DFT results

pristine ruthenium (0001) substrate, surface Ru atom (bonded to H and 9 Ru; level with the adsorbate-free surface's top heavy atom; one of 6 alike) beside the adsorbed product of the step H2 → H* + H* (H2 dissociates at a bond to H), areal coverage of 0.99 per square nanometer | r2SCAN ΔSCF on r2SCAN+rVV10 geometries (remark: the product may have lower forms) | Ru 3d5/2 binding energy (referenced to the Fermi level, calibrated to one measured line): 279.68 eV | Ru 3d5/2 core-level shift with respect to the substrate line: -0.32 eV | Ru 3d5/2 BE shift from the substrate line (initial-state part only): -0.24 eV | Ru 3d5/2 XPS shift due to final-state effects, measured from the substrate's own peak: -0.08 eV
gas-phase negative ion formation via e⁻ + Mg(SiH₃)Cl → Mg(SiH₃)⁻ + Cl | r2SCAN-D4//ωB97X-D3(BJ) (remark: not checked against measurements) | thermochemical threshold E_th(0 K): 3.68 eV
TiAl3 [I4/mmm], B trapped at a vacancy of Ti, B next to 5 Al and 3 Ti, host Al displaced off the lattice sites, including the vacancy's formation, B taken from α-rhombohedral B, removed Ti referred to the pure element | RPBE on rescaled r2SCAN geometries (remark: not checked against measurements; a site further from the vacancy may bind it more) | solution energy without ZPE correction: 3.23 eV
monoclinic Ga₂O₃, V_O–V_O, O sites: CN = 3 to Ga, d_avg = 1.91 Å, and CN = 3 to Ga, d_avg = 1.87 Å, M = 1 μB (q = +1), 0 μB (q = 0), metastable at q = 0 | r²SCAN (remark: one charge is never the lowest (negative U); such values missed their lab check) | reorganisation energy λ for q = +1, starting at the q = 0 equilibrium geometry: 1.08 eV | Huang–Rhys factor in charge state +1, starting from the geometry of charge state 0: 41 | effective vibrational energy ħΩ of the charge +1 state along the +1/0 configuration coordinate: 21 meV | reorganisation energy λ for q = 0, starting at the q = +1 equilibrium geometry: 1.04 eV | Huang–Rhys factor in charge state 0, starting from the geometry of charge state +1: 37 | effective vibrational energy ħΩ of the charge 0 state along the +1/0 configuration coordinate: 22 meV
monoclinic HfO₂ [P2₁/c], Oᵢ–Oᵢ, charge +1, at a 3-fold site of O, C1 symmetry, local vibrational mode: the highest of 2 | r²SCAN (remark: its lab check passed, but had no case like this) | ν_harm: 933 cm-1 | harmonic mode frequency ω (¹⁸O/¹⁸O defect instead of ¹⁶O/¹⁶O): 910 cm-1
vacancy-compensated In-doped Pca2₁ HfO₂, In on 6.25% of cation sites and vacancies on 1.56% of O sites, biaxially strained (-2%) (001) film, one Hf₃₀In₂O₆₃ special quasi-random supercell, monodomain state, direction 1 the long axis and direction 3 the polar axis, with P measured from fluorite | PBEsol (remark: not checked against measurements) | clamped-film piezoelectric coefficient d33,f along the film normal: -1.45 pm/V
CH3Br adsorbed on Si-terminated C54-TiSi2(111) | detailed balance with unit sticking on r2SCAN+rVV10//rev-vdW-DF2 (remark: the same calculation in rev-vdW-DF2 missed its lab check on binding energies) | desorption rate constant at 200 °C, log10(k/s⁻¹): 11.2 | desorption rate constant at 300 °C, log10(k/s⁻¹): 11.8 | desorption rate constant at 400 °C, log10(k/s⁻¹): 12.2
HfSiO4 [I41/amd], Na migration by the interstitial mechanism, path: the lowest for long-range travel along one line, charge +1 | r²SCAN (remark: not checked against measurements) | lowest principal value of the migration dipole tensor, P_saddle − ⟨P_ground⟩ with the ground state averaged over its orientations (positive when it dilates the lattice): -1.6 eV | ΔP_2 (ΔP_1 ≤ ΔP_2 ≤ ΔP_3), principal values of the saddle-point elastic dipole minus the orientation-averaged ground-state dipole, positive = expansive: 1.2 eV | largest principal value of the saddle-point elastic dipole tensor relative to the orientationally averaged ground-state dipole tensor (positive for lattice expansion): 2.1 eV
alpha-quartz SiO2 [P3221], Mg on Si's site next to Sn on Si's site, net spin 1 μB at charge +1 and 0 μB at charge 0 | HISS (remark: it has rearranged away from the named sites; the same atoms are lower as another defect; such values missed their lab check) | emission FWHM at 0 K for electron capture in charge state +1: 0.65 eV
gaseous NiMe⁻, triplet, anion of: methylnickel | PBE0-D3(BJ)//ωB97X-D3(BJ) (remark: the singlet is spin-contaminated, so the true gap is probably about twice this; a ground state's spin is unsure) | ΔE(triplet → singlet) excluding zero-point energy: 0.12 eV
gas-phase reaction Ca(tfac)2 → Ca(tfac) + tfac, tfac: trifluoroacetylacetonato | r2SCAN-D4//PBE0-D3(BJ) (remark: not checked against measurements) | bond dissociation enthalpy at 298 K: 526.7 kJ/mol
otherwise H-terminated Si(001)-(2×1) with rebonded SB steps, reaction Ge2H6(g) → GeH3* + GeH3* (dissociative adsorption) at two neighbouring rebonded atoms at a step's foot (bare Si and bare Si), surface supercell of 4.73 nm² | rev-vdW-DF2//r2SCAN+rVV10 (remark: not checked against measurements) | adsorption energy prior to reaction, negative for binding: -0.64 eV | energy change from the separated reactants to the product, at the best site located: -2.72 eV
BN [F4̄3m], Hᵢ, in the lowest-energy configuration along its migration path | r²SCAN (remark: not checked against measurements) | lowest diagonal component of the elastic dipole tensor in its principal axes, for charge state -1 and a Fermi level at the valence band edge (positive if it swells the crystal): 10.2 eV | intermediate principal double-force moment of the defect (elastic dipole, positive = expansive), charge -1, Fermi level at the top of the valence band: 10.2 eV | largest elastic dipole eigenvalue at charge -1, Fermi energy at the valence-band maximum (positive if the lattice expands): 13.5 eV
the aqueous equilibrium [MoO2(OH)2(H2O)] + C2H6O2 ⇌ [MoO2(C2H5O2)(OH)(H2O)] + H2O, ligand, in any protonation state: ethylene glycol | PBE0-D3(BJ)/SMD//B3LYP-D4 with no outer waters (remark: not checked against measurements, and ωB97M-V/SMD's mean absolute error on binding constants is 8.1 log units) | log K value for the reaction at 25 °C: 1.1
gas-phase ligand-exchange reaction ScCl₃ + SiH₂I₂ → ScCl₂I + SiH₂ClI | transition-state theory with Eckart tunneling on CCSD(T)//ωB97X-D3(BJ) (remark: not checked against measurements; its basis overbinds saddles with such heavy atoms, so the barrier is probably too low) | log10(k_∞/cm³ molecule⁻¹ s⁻¹) at 100 °C: -16.5 | log10(k_∞/cm³ molecule⁻¹ s⁻¹) at 200 °C: -16.2 | log10(k_∞/cm³ molecule⁻¹ s⁻¹) at 300 °C: -16.0 | log10(k_∞/cm³ molecule⁻¹ s⁻¹) at 400 °C: -15.8
interstitial F at the Σ3 (112)[1-10] symmetric tilt grain boundary in CsCl-type RuAl, 1.15 solute atoms per nm² | r²SCAN | minimum F-Al internuclear distance: 1.77 Å | Bader charge on the fluorine solute: -0.99 e | change in grain boundary normal expansion with respect to the clean boundary: 0.07 Å